Calculated properties

Within r2SCAN+U+rVV10, FeCuI4 (#82) is found to have an average electron effective mass of 4.70 mₑ.
Within r²SCAN, γ-sodium aluminate is found to have an average electron effective mass of 0.45 mₑ.
trirubidium hydrogen diselenate (#12) was studied in r²SCAN, where its average electron effective mass equals 0.58 mₑ.
V2MnBaK2O8 (#164) was studied in r2SCAN+U, where its average electron effective mass equals 3.80 mₑ.
Within r2SCAN+rVV10, C4H9NO (#14) is found to have an average electron effective mass of 3.20 mₑ.
Within r2SCAN+rVV10, Ra3USe7 (Imm2) is found to have an average electron effective mass of 0.48 mₑ.
Within r2SCAN+U, iron phosphate (#186) is found to have an average electron effective mass of 5.90 mₑ.
Within r²SCAN, Rb2H6TeO10S (#14) is found to have an average electron effective mass of 0.92 mₑ.
Mn3Cr2NbP6O24 (#1) was studied in r2SCAN+U, where its average electron effective mass equals 7.10 mₑ.
K3FrH4 (#139) was studied in r2SCAN+rVV10, where its average electron effective mass equals 0.53 mₑ.
LaFe2SnO6 (P1) was studied in r2SCAN+U, where its average electron effective mass equals 1.40 mₑ.
Within r2SCAN+U+rVV10, krautite MnHAsO4·H2O is found to have an average electron effective mass of 0.48 mₑ.
Within r2SCAN+U+rVV10, Mn5CdBr12 (#12) is found to have an average electron effective mass of 1.70 mₑ.
Within r2SCAN+rVV10, LaPI (C2/m) is found to have an average electron effective mass of 1.40 mₑ.
Within r²SCAN, NpCeS4 (#123) is found to have an average electron effective mass of 16.00 mₑ.
Within r2SCAN+rVV10, VTiAt6 (#162) is found to have an average electron effective mass of 1.90 mₑ.
Within r2SCAN+rVV10, CsNpBr6 (R-3m) is found to have an average electron effective mass of 3.50 mₑ.
InRhTiMg (#216) was studied in r²SCAN, where its average electron effective mass equals 1.30 mₑ.
SrSi6N8 (Imm2) was studied in r²SCAN, where its average electron effective mass equals 1.40 mₑ.
Within r²SCAN, Mo2AmNaO8 (#82) is found to have an average electron effective mass of 22.00 mₑ.
Within r2SCAN+rVV10, SbBO3 (#2) is found to have an average electron effective mass of 1.20 mₑ.
strontium tellurate (#15) was studied in r²SCAN, where its average electron effective mass equals 0.48 mₑ.
Within r2SCAN+rVV10, C25H32F6NO2PRu (#1) is found to have an average electron effective mass of 3.60 mₑ.
Within r2SCAN+rVV10, Rb2GeOSe2 (P-1) is found to have an average electron effective mass of 0.40 mₑ.
Within r²SCAN, NaSb3F10 (#173) is found to have an average electron effective mass of 2.40 mₑ.
RbCoVSe3 (P21/m) was studied in r²SCAN, where its average electron effective mass equals 15.00 mₑ.
Within r2SCAN+U, Cr2PdO6 (#58) is found to have an average electron effective mass of 12.00 mₑ.
Within r2SCAN+U, Cr3Co2O12 (#60) is found to have an average electron effective mass of 2.00 mₑ.
Within r2SCAN+U, Mn3ZnO7 (#148) is found to have an average electron effective mass of 1.90 mₑ.
Within r2SCAN+rVV10, PaIn2PbBr8 (#10) is found to have an average electron effective mass of 11.00 mₑ.
Within r²SCAN, Zn2RaAs2 (#139) is found to have an average electron effective mass of 0.25 mₑ.
Within r²SCAN, terbium oxyselenide (#164) is found to have an average electron effective mass of 0.63 mₑ.